Computed values

formula & symmetry & case & method & result \\
\hline
CaSn4Te5 & R-3m & temperature: 900, bands: hse06, carriers: electrons, doping: 19 & phonons at Γ and the response to a field (r²SCAN+rVV10) & polar phonon's effective energy 16 meV \\
CoTi2O5 & Cmcm & - & r²SCAN+U & magnetic moment 0.00 μB per atom \\
La3Ir2Zn3 & Cmcm, no. 63 & - & r²SCAN+rVV10 & shear modulus 21 GPa; Young's modulus 58 GPa \\
Cs2Cu2ZrSe4 & C222 & - & r²SCAN+rVV10 & density 5.26 g/cm³; energy above competing phases 13 meV/atom; cohesive energy 4.13 eV/atom \\